DFT results

crystal  system  functional  remark  result
InGaZnO4 (amorphous, low density, 5.24 g/cm³)  O atom (bonded to 1 In, 1 Ga and 1 Zn; 3.04 Å from the defect) at an O vacancy (charge 0; the missing O was bonded to 2 Ga and 2 Zn; nearest metals Ga at 1.5 Å, Ga at 1.6 Å, Zn at 2.5 Å, Zn at 3.3 Å and Zn at 3.6 Å)  HSE06 on r2SCAN geometries  such values missed their lab check; a learned potential made the glass  ¹⁷O NMR quadrupolar coupling parameter C_Q -4.62 MHz
Ti(CH3NCH2)(N(CH3)2) adsorbed on Si-terminated TiSi(210) (axes b < c < a)  -  rev-vdW-DF2  this method missed its lab check  formation energy taking Ti(s), CH4(g), NH3(g) and H2(g) as the reference states 1.66 eV